Calculated properties

β-iron tetraphosphide, p-type transport by r²SCAN+SOC (remark: The undoped crystal's own electrons and holes change the coefficient by 10 μV/K or more up to 10¹⁸ per cm³ at 900 K, and the second set's often at heavier doping and lower temperature too. Those values hang on the gap, and on giving electrons and holes the same relaxation time. r2SCAN usually makes a gap too narrow) → Seebeck coefficient α for a doping density of 1e+18/cm³ at 900 K 402 μV K⁻¹, Seebeck coefficient α for a doping density of 1e+19/cm³ at 900 K 531 μV K⁻¹, Seebeck coefficient α for a doping density of 1e+20/cm³ at 900 K 340 μV K⁻¹, Seebeck coefficient α for a doping density of 1e+21/cm³ at 900 K 150 μV K⁻¹
rhombohedral carbon (R-3m), p-type transport by HSE06+SOC → Seebeck coefficient α for a doping density of 1e+18/cm³ at 900 K -2 μV K⁻¹, Seebeck coefficient α for a doping density of 1e+19/cm³ at 900 K 3 μV K⁻¹, Seebeck coefficient α for a doping density of 1e+20/cm³ at 900 K 45 μV K⁻¹